Calculated properties

Formula	Symmetry	System	Theory	Remark	Ionization energy [eV]
FeLiCs2Cl6	-	(110)-oriented film, thickness ~14 Å, Br replacing the outermost Cl atoms	DFT-r2SCAN	-	6.2
CuGaOS	P21/c	(001) surface, 8.8 Å film	DFT (LDA)	-	5.3
orthorhombic BiSc2SbO8 (010)	No. 65	3.5 Å thick	DFT-HSE06	-	7.4
monoclinic Zn2SnMgO4 (010)	No. 8	6.7 Å thick	DFT-r2SCAN	-	4.8
monoclinic Sr4O3F2 (001)	No. 12	15.3 Å thick	PBEsol+D3	-	4.5
Pb4SnS5	C2/m	(110) surface, 7.8 Å film	DFT (LDA)	-	5.0
orthorhombic BiCaLi (100)	No. 62	15.4 Å thick	vdW-DF-C09	-	3.0
tetragonal CaBaAsF (101)	No. 129	8.4 Å thick	DFT-PBEsol	doubtful: the cells may differ in a second way, such as a distortion that only some of them made, so their differences needn't come from the stated change	3.5
Tl2ReBr6	C2/m	sheet, 1 layer	r2SCAN+rVV10	not the ground state	6.2
monoclinic MnCO3 (010)	No. 13	14.3 Å thick	r2SCAN+rVV10	not the ground state	5.5
InGa2BAs4	Cm	(010) surface, 3.9 Å film	DFT-PBEsol	-	5.3
tetragonal MoSc2O6 (001)	No. 136	18.5 Å thick	DFT-r2SCAN	-	4.6